Computed values

According to PBEsol+DMFT at 600 K with a fixed double counting, the dysprosium iron silicide Dy$_{3}$FeSi$_{2}$ (space group Pnma, orthorhombic) (remark: 4f levels left out) has a share of the density of states projected onto magnetic ions at the poorer gap edge in dynamical mean-field theory (0 if there is no gap or a wide band sets it) of 0.00 %.

At the r2SCAN level, the nickel gallium oxide Ni$_{2}$GaO$_{4}$ (space group Fd-3m, cubic) shows an atomic volume of 9.8 A^3/atom.

According to diffusion Monte Carlo on cohesion (with LDA's fixed nodes, against r²SCAN+rVV10), Ca$_{2}$Si$_{5}$N$_{8}$ (space group Cc, monoclinic) has a DMC correction to E$_{coh}$ of -0.13 eV/atom.

According to r2SCAN, the sodium lithium hydride Na$_{4}$LiH$_{5}$ (space group Immm, orthorhombic) has a net magnetic moment μ of 0.00 μB/atom.